Q: What does PBEsol give for delafossite CuGaO$_{2}$ [R$\bar{3}$m, No. 166]?
A: The median optical excitation energy is 5.115 eV.

Task: estimate the r2SCAN result for neutral Li at an interstitial site ($\mathrm{Li_{i}}$) in RbCl$_{2}$F [P4/mmm, No. 123] (32-atom cell, from the pure elements).
Answer: energy of formation -2.97 eV

Q: What does BLYP give for a (11$\bar{2}$0)-oriented surface of CaHg$_{2}$ [P6/mmm, No. 191] (4.9 Å film)?
A: The surface formation energy is 0.62 J/m2.

Task: estimate the PBEsol result for CsRbSnBr6 [F-43m].
Answer: theoretical electronic band gap 1.19 eV